Computed values

Experiment gives W2HfO8 (α, P213) a bulk modulus of 69 GPa (298 K).
Q: What does r2SCAN+rVV10 give for monoclinic W2HfO8 [#15]?
A: The bulk modulus is 121 GPa.

Task: estimate the r2SCAN result for tetragonal Al2In2Ba [#139].
Answer: bulk modulus 48 GPa

Q: What does PBEsol give for orthorhombic Bi3Rh2Ca3 [#63]?
A: The bulk modulus is 62 GPa.

Task: estimate the r2SCAN result for orthorhombic Zn2Mg4La [#65].
Answer: bulk modulus 48 GPa